As measured, CdSnAs2 (I-42d) has a density of 5.66 g/cm³ (298 K, pycnometry). tetragonal CdSnAs2 (P-4m2, #115) was studied in r²SCAN+rVV10, where its density equals 5.66 g/cm³, its energy above competing phases equals 24 meV/atom, its cohesive energy equals 2.89 eV/atom and its states at Fermi level equals 0.01 per eV per atom.